Q: What does r2SCAN give for Mg4Ag3PtSb4 (P-43m, cubic) (remark: doubtful)?
A: The energy relative to the composition-weighted average of MgPtSb and MgAgSb in their F-43m forms is -6.141 meV atom⁻¹.

Task: estimate the PET-MAD-S 1.6 (machine-learned potential) result for ScSeF (P63/mmc, hexagonal).
Answer: lowest zone-centre optic mode frequency (negative when imaginary) 93.27 cm⁻¹